r²SCAN gives cubic BaZrO<sub>3</sub> in Pm-3m, #221 (+2.25% uniaxial strain along [001]) a density ρ of 6.090 g/cm3, an average nearest-neighbor distance of 2.278 Å, a shortest bond length from Zr to its first coordination sphere of 2.094 Å, a longest Zr–X distance (X = first-shell neighbor) of 2.150 Å and a mean lateral strain ε<sub>lat</sub> of -0.452 %. In the lab, unstrained BaZrO3 (cubic, Pm-3m) shows a density of 6.26 g/cm³ (theoretical density). PBE predicts that AuAsO2 in P4mm has a density ρ of 8.736 g/cm3, an average nearest-neighbor distance of 2.085 Å, a unit cell dimension a of 3.549 Å and an avg. NN distance at the As site (4 neighbors) of 1.968 Å. PBEsol gives ordered Hf<sub>0.5</sub>Zr<sub>0.5</sub>N in C2/m, #12 a density ρ of 10.27 g/cm3, an average nearest-neighbor distance of 2.268 Å, a unit cell dimension a of 12.50 Å, a lattice constant b of 3.139 Å, a cell length c of 7.835 Å and a conventional unit cell angle β of 110.1 °. PBEsol gives MnFe<sub>2</sub>PdB<sub>2</sub> in Cmm2, #35 a density ρ of 8.591 g/cm3, an average nearest-neighbor distance of 2.160 Å, a unit cell dimension a of 4.311 Å, a lattice constant b of 7.350 Å, a cell length c of 7.189 Å and an avg. NN distance at the Pd site (15 neighbors) of 2.584 Å. PBEsol predicts that Fe<sub>4</sub>N in Pm-3m, #221 has a density ρ of 7.783 g/cm3, an average nearest-neighbor distance of 2.003 Å, a unit cell dimension a of 3.700 Å and a Fe-site bond distance averaged over the first neighbor shell of 2.361 Å. As measured, Fe4N (Pm-3m) has a density of 7.21 g/cm³ (roaldite, γ') and a = 3.79 Å (cubic). PBE+D3(BJ) gives ZrPt<sub>2</sub>Se<sub>6</sub> in P-3m1, #164 a density ρ of 8.229 g/cm3, an average nearest-neighbor distance of 2.575 Å, a unit cell dimension a of 3.742 Å, a cell length c of 15.89 Å and an avg. NN distance at the Zr site (6 neighbors) of 2.694 Å. PBE predicts that V<sub>6</sub>OsGe in Pm-3, #200 (+1.5% uniaxial strain along [110]) has a density ρ of 8.627 g/cm3, an average nearest-neighbor distance of 2.435 Å, a shortest bond length from Ge to its first coordination sphere of 2.669 Å, a longest Ge–X distance (X = first-shell neighbor) of 2.705 Å and a mean lateral strain ε<sub>lat</sub> of -0.458 %. PBEsol gives ordered Cd<sub>0.5</sub>Zn<sub>0.5</sub>Te<sub>0.875</sub>Se<sub>0.125</sub> in P3m1, #156 a density ρ of 5.776 g/cm3, an average nearest-neighbor distance of 2.626 Å, a unit cell dimension a of 8.779 Å, a cell length c of 7.251 Å and an avg. NN distance at the Zn site (4 neighbors) of 2.646 Å.